{"compound": "cobalt aluminum boride Co3AlB", "space_group": "Pm-3m", "method": "MS2", "remark": "doubtful", "mean atomic volume [Å³/atom]": 10.6}
{"compound": "Si3C5", "space_group": "P-43m", "method": "PBE0", "calculated electronic band gap [eV]": 2.98}